First-principles data

compound  symmetry  method  ΔE$_f$ [eV per atom]
V$_2$RbCs$_3$Br$_9$  C2/m  r2SCAN+U+rVV10  -1.59
C24H32Cl2N8O2Pt  P-1  r2SCAN+rVV10  -0.09
Sc6As2TeSe3  C2/m  r2SCAN  -1.68
CoY$_8$  P-62m  r2SCAN  0.03
AlTlI$_4$  P2$_1$/c  r2SCAN+rVV10  -0.78
DyI$_2$Cl  C2/m  r2SCAN+rVV10  -1.96
Cu2Ag4Au5  Pbam  r2SCAN  -0.05
beta-TiLi$_3$F$_6$  -  r2SCAN+U  -3.39